First-principles data

Calculations on TiSnSSe3 (Cm) with r2SCAN+rVV10 yield a theoretical energy band gap of 0.00 eV. With r2SCAN meta-GGA, we obtain for CsKInBi (R3m) (at 0.5 GPa) an atomic volume of 42.6 Å^3/atom. With r2SCAN meta-GGA, we obtain for Nb3Ru5Cu4 (Pmmm, No. 47) an atomic volume of 13.9 Å^3/atom. Calculations on Sc2VAsO8 (I-4) (+2% uniaxial strain along [001], other dimensions held) with MACE-MPA-0 (machine-learned potential) yield a strain energy of 2.294 meV per atom and a σ_uniaxial (tensile > 0) of 3.249 GPa.